Task: estimate the PET-OMat-S (machine-learned potential) result for Fe8PtNi [P3m1].
Answer: lowest zone-centre optic mode frequency (negative when imaginary) 31.76 1/cm

Task: estimate the WC result for RbCrSe₂ [R3̄m].
Answer: lowest zone-centre optic mode frequency (negative when imaginary) 75.55 1/cm

Task: estimate the rVV10 result for C₆HCl₂N₃O₆ [C2].
Answer: lowest zone-centre optic mode frequency (negative when imaginary) 50.73 1/cm

Task: estimate the HSE06 result for Au₂CuGa [P4/mmm].
Answer: lowest zone-centre optic mode frequency (negative when imaginary) 35.03 1/cm

Task: estimate the r2SCAN result for Be₂Hf [P6/mmm] (+2.25% uniaxial strain along [11-20], other dimensions held).
Answer: lowest zone-centre optic mode frequency (negative when imaginary) 365.4 1/cm

Task: estimate the GFN1-xTB (tight binding) result for In₂B₂Al₃P₇ [R3m].
Answer: lowest zone-centre optic mode frequency (negative when imaginary) 29.12 1/cm

Task: estimate the PBEsol result for NaBaHgBi [F4̄3m].
Answer: lowest zone-centre optic mode frequency (negative when imaginary) 45.02 1/cm and signed birefringence (n_ε − n_ω) 0.000

Task: estimate the PET-OMat-S (machine-learned potential) result for Fe3Sn [Pm-3n].
Answer: lowest zone-centre optic mode frequency (negative when imaginary) 50.09 1/cm

Task: estimate the PBEsol result for BaPtSi3 [I4mm] (-3% biaxial strain in the (001) plane).
Answer: lowest zone-centre optic mode frequency (negative when imaginary) 122.0 1/cm

Q: What does SevenNet-0 (machine-learned potential) give for V₂CrRuN₄ [P3m1]?
A: The lowest zone-centre optic mode frequency (negative when imaginary) is -100.8 1/cm.

Task: estimate the rev-vdW-DF2 result for TiO₃ [Cmcm].
Answer: lowest zone-centre optic mode frequency (negative when imaginary) 139.3 1/cm

Task: estimate the PET-OMAD-S (machine-learned potential) result for Ga₂AlB₂P₅ [R3m].
Answer: lowest zone-centre optic mode frequency (negative when imaginary) 59.49 1/cm

Q: What does rVV10 give for C6H4BCl3N2Se [C2/m] (at 3 GPa)?
A: The lowest zone-centre optic mode frequency (negative when imaginary) is 68.34 1/cm.

Q: What does PET-OMat-S+D3(BJ) (machine-learned potential) give for Os4Si3Ge3 [C222]?
A: The lowest zone-centre optic mode frequency (negative when imaginary) is -26.33 1/cm.

Q: What does PET-OMat-S (machine-learned potential) give for VNiPd [Pmmn]?
A: The lowest zone-centre optic mode frequency (negative when imaginary) is 76.34 1/cm.

Q: What does PET-OMat-S (machine-learned potential) give for MnFe₁₄Si [Cmmm]?
A: The lowest zone-centre optic mode frequency (negative when imaginary) is 103.8 1/cm.

Q: What does WC give for CdSiBr₆ [R3̄]?
A: The lowest zone-centre optic mode frequency (negative when imaginary) is 49.05 1/cm.

Task: estimate the vdW-DF3-opt1 result for TeAsI [P3m1].
Answer: lowest zone-centre optic mode frequency (negative when imaginary) 73.27 1/cm

Q: What does optB88-vdW give for Mg₃WO₆ [R3]?
A: The lowest zone-centre optic mode frequency (negative when imaginary) is 183.8 1/cm.

Q: What does optPBE-vdW give for Be₂Zn₃SSe₄ [I4̄m2]?
A: The lowest zone-centre optic mode frequency (negative when imaginary) is 50.09 1/cm.

Task: estimate the PET-MAD-S 1.6 (machine-learned potential) result for WMo₄Si₃ [I4/mcm].
Answer: lowest zone-centre optic mode frequency (negative when imaginary) 109.8 1/cm

Task: estimate the N12 result for TaRuFeTl [F4̄3m].
Answer: lowest zone-centre optic mode frequency (negative when imaginary) 130.8 1/cm

Task: estimate the PET-OMat-S (machine-learned potential) result for Ag2AuCu5 [Amm2].
Answer: lowest zone-centre optic mode frequency (negative when imaginary) 60.52 1/cm

Task: estimate the PET-OMat-S (machine-learned potential) result for TlPbIBr₂ [Cmc2₁].
Answer: lowest zone-centre optic mode frequency (negative when imaginary) 18.60 1/cm